Simulation summary

MACE-MPA-0 (machine-learned potential) gives stannite Cu₂HgSnSe₄ a largest normal-mode wavenumber at the simulation cell's Brillouin-zone center of 201.7 cm^-1.
HSE06 gives YScNb₂O₈ (space group P2) a largest normal-mode wavenumber at the simulation cell's Brillouin-zone center of 830.7 cm^-1.
HSE06 predicts that In₂Al₂PSb₂As (space group Pmm2) has a largest normal-mode wavenumber at the simulation cell's Brillouin-zone center of 372.9 cm^-1 and an energy relative to the composition-weighted average of In₂Al₂PAs₃ and In₂Al₂PSb₃ in their Pmm2 forms of 25.54 meV per atom.
r2SCAN predicts that CsLi₂Bi (space group Pmmn) has a largest normal-mode wavenumber at the simulation cell's Brillouin-zone center of 377.4 cm^-1.
r2SCAN+D4 gives Ca₂MgN₂ (space group Cc) a largest normal-mode wavenumber at the simulation cell's Brillouin-zone center of 516.1 cm^-1 and an energy relative to the composition-weighted average of Ca₃N₂ and Mg₃N₂ in their R3̄c forms of 56.84 meV per atom.
r2SCAN gives LiCu₂VS₄ (space group P4̄2m) a largest normal-mode wavenumber at the simulation cell's Brillouin-zone center of 480.3 cm^-1.
PBEsol predicts that SiGe₂ (space group C222₁) has a largest normal-mode wavenumber at the simulation cell's Brillouin-zone center of 401.4 cm^-1 and a ΔE_mix vs. P43212 Ge and P43212 Si of 22.32 meV per atom.
SevenNet-l3i5 (machine-learned potential) gives Fe₂PdPt (space group I4̄m2) a largest normal-mode wavenumber at the simulation cell's Brillouin-zone center of 218.8 cm^-1 and an energy relative to the composition-weighted average of FePt and FePd in their I41/amd forms of 26.57 meV per atom.
SevenNet-l3i5 (machine-learned potential) gives FeIn2 (space group Fmmm) (on the lattice of FeSn2) a largest normal-mode wavenumber at the simulation cell's Brillouin-zone center of 207.7 cm^-1.
PET-OMat-S (machine-learned potential) gives TaNb₂N₃ (space group P6̄2c) a largest normal-mode wavenumber at the simulation cell's Brillouin-zone center of 669.3 cm^-1 and an energy relative to the composition-weighted average of TaN and NbN in their P6̄2m forms of -9.185 meV per atom.
PBEsol gives GeSi₃ (space group C2/m) a largest normal-mode wavenumber at the simulation cell's Brillouin-zone center of 498.8 cm^-1.
LDA predicts that La₂NiPtBi₂ (space group P4̄m2) has a largest normal-mode wavenumber at the simulation cell's Brillouin-zone center of 164.0 cm^-1.
r2SCAN predicts that Ca3SiO (space group Pm-3m) has a largest normal-mode wavenumber at the simulation cell's Brillouin-zone center of 400.0 cm^-1.
r2SCAN gives SrCaTi₂O₆ (space group Imm2) a largest normal-mode wavenumber at the simulation cell's Brillouin-zone center of 829.3 cm^-1.
SevenNet-0 (machine-learned potential) predicts that tungsten digermanide (space group P6₂22) has a largest normal-mode wavenumber at the simulation cell's Brillouin-zone center of 207.7 cm^-1.
SevenNet-0 (machine-learned potential) predicts that Lu2PdPtP2 (space group Cm) has a largest normal-mode wavenumber at the simulation cell's Brillouin-zone center of 328.6 cm^-1 and an energy relative to the composition-weighted average of LuPtP and LuPdP in their P6̄m2 forms of -4.451 meV per atom.